Simulation summary

r²SCAN gives SrLaZnRuO6 (Pc) (at 300 K) a 50% thermal conductivity accumulation frequency of 50 cm-1 and a 90% thermal conductivity accumulation frequency of 175 cm-1. HSE06 gives orthorhombic Cu2CdSiTe2S2 (Fmm2, no. 42) an optical dielectric constant of 7.52, a n of 2.74, an optical birefringence of 0.170, an electronic zero-frequency reflectivity R(0) of 0.217 and an electronic contribution to the polarizability of 30.5 Å³ per formula unit. r²SCAN predicts that tetragonal BaPdSi3 (I4mm, no. 107) has an rms vibrational amplitude of barium in the c direction at 298 K of 0.082 Å, a Ba RMS displacement ⊥ c at 298 K of 0.080 Å, an rms vibrational amplitude of palladium in the c direction at 298 K of 0.084 Å, a Pd RMS displacement ⊥ c at 298 K of 0.077 Å, an rms vibrational amplitude of silicon in the c direction at 298 K of 0.088 Å and a Si RMS displacement ⊥ c at 298 K of 0.097 Å. HSE06 + SOC gives electrons in Ag2MgScF7 (Imm2) a maximum PF/τ at 300 K of 3.3 ×10¹⁰ W/(m K² s), a maximum PF/τ at 600 K of 9.0 ×10¹⁰ W/(m K² s) and a maximum PF/τ at 900 K of 16 ×10¹⁰ W/(m K² s). HSE06 + SOC predicts that holes in Ru2SbAs3 (Pm) has a Seebeck coefficient (1e+18 cm⁻³ doping, 600 K) of 573 μV/K, a Seebeck coefficient (1e+19 cm⁻³ doping, 600 K) of 390 μV/K, a Seebeck coefficient (1e+20 cm⁻³ doping, 600 K) of 214 μV/K and a Seebeck coefficient (1e+21 cm⁻³ doping, 600 K) of 102 μV/K. r2SCAN+rVV10 and PBEsol+U predicts that orthorhombic BaMgMnTe3 (Cmcm, no. 63) has a highest polar LO phonon frequency of 241 cm-1. r2SCAN + SOC gives hole carriers in monoclinic CaHfGeO5 (C2/c, no. 15) a Seebeck coefficient (1e+18 cm⁻³ doping, 300 K) of 686 μV/K, a Seebeck coefficient (1e+19 cm⁻³ doping, 300 K) of 488 μV/K, a Seebeck coefficient (1e+20 cm⁻³ doping, 300 K) of 294 μV/K and a Seebeck coefficient (1e+21 cm⁻³ doping, 300 K) of 111 μV/K. As measured, SrSnO3 (Pnma) has a static permittivity of 18 (perovskite, ceramic, 293 K, at 1 MHz). r²SCAN predicts that orthorhombic SrSnO3 (Pnma) has a low-frequency dielectric constant of 16. r2SCAN+rVV10 predicts that orthorhombic Ag3TaSe2S2 (Cmm2, no. 35) has a square root of the per-axis mean-square displacement (MSD) of Ag at 298 K of 0.191 Å, a square root of the per-axis mean-square displacement (MSD) of Ta at 298 K of 0.112 Å, a square root of the per-axis mean-square displacement (MSD) of Se at 298 K of 0.152 Å and a square root of the per-axis mean-square displacement (MSD) of S at 298 K of 0.148 Å. Experimentally, VO2 (low-temperature phase, P21/c) has a highest zone-centre phonon of 710 cm⁻¹ (infrared-active, E perpendicular to a_m, infrared spectroscopy). r2SCAN+U predicts that VO2(A) (P4/ncc, no. 130) (remark: without LO-TO splitting) has a highest optical phonon frequency at Γ of 931 cm-1. r²SCAN predicts that cubic Mg6Cu16Si7 (Fm-3m, no. 225) has an upper limit of the phonon spectrum of 410 cm-1, a first moment of the normalized phonon density of states of 198 cm-1, a Debye temperature from the first moment of the phonon density of states of 380 K, a largest frequency gap in the phonon band structure of 64 cm-1, a phonon zero-point energy EZP of 36.9 meV per atom and a cV(298 K) of 0.488 kJ/(kg K). HSE06 + SOC gives hole carriers in cubic Na3Bi a maximum PF/τ at 300 K of 6.0 ×10¹⁰ W/(m K² s), a maximum PF/τ at 600 K of 22 ×10¹⁰ W/(m K² s) and a maximum PF/τ at 900 K of 42 ×10¹⁰ W/(m K² s).